{"compound": "MgLu2TiO6(010) surface", "space_group": "P21/c, #14", "system": "8.3 Å thick film", "method": "HSE06 hybrid DFT", "ionization potential [eV]": 6.95}
{"compound": "YPdGa2Al4", "space_group": "P4/mmm, #123", "system": "neutral Ga self-interstitial (Ga_{i}), vs. pure elements, 32 atoms/cell", "method": "DFT-LDA", "remark": "doubtful: it includes the strain energy of another functional's geometry", "defect formation energy [eV]": 1.65}
{"compound": "IrNi3(110) surface", "space_group": "P4/mmm, #123", "system": "5.5 Å thick film", "method": "DFT-LDA", "vacuum work function [eV]": 4.95}
{"compound": "Cu3Sn", "space_group": "P63/mmc, #194", "method": "r2SCAN meta-GGA", "lattice constant a [Å]": 5.542, "c-axis length [Å]": 4.241, "calculated density [g/cm3]": 9.106, "mean distance to the closest neighbouring atom [Å]": 2.612, "average distance from Sn to its 12 nearest neighbors [Å]": 2.750, "expt.": "Cu3Sn (phase not stated): density 8.9 g/cm³ (298 K)"}